First-principles data

According to MS-B86bl, NbW4Si3C8 (space group #156) has an enthalpy of formation of 0.39 eV/atom.
At the PBEsol level, Cu2CoGaSe4 (space group Fmm2) (spins up-up-down) shows an electronic DOS in a window of about ±0.4 eV centered on the Fermi energy of 0.544 states/eV per atom, a DOS spin polarization near EF of -0.81 %, a max. atomic spin moment ms of 1.818 Bohr magnetons and a ΔE with respect to the parallel-spin start of 0.108 meV per Co atom.